Computed values

formula, space group, case, functional, E_surf [J/m^2]
fluorite-type BaCl2(111) surface, -, film thickness 16.7 Å, LDA, 0.27
ordered Cd0.5Zn0.5O(11-20) surface, R3m, film thickness 6.9 Å, MACE-MPA-0 (machine-learned potential), 0.63
NiCuAl2(110) surface, P4/mmm, film thickness 6.2 Å, SevenNet-0 (machine-learned potential), 1.05
ordered NiGe0.5Si0.5(100) surface, Pmn2_1, film thickness 10.2 Å, PBE, 1.57
NaNO2, Imm2, "(010) surface, 13.6 Å film", PBEsol, 0.34
YNbO4(001) surface, P2/c, film thickness 5.3 Å, PBEsol, 0.94
TiPtSi2(010) surface, Pmn2_1, film thickness 11.3 Å, SevenNet-l3i5 (machine-learned potential), 1.39
ordered Ga0.5Al0.5P(11-20) surface, R3m, film thickness 7.7 Å, PET-OMat-S (machine-learned potential), 0.82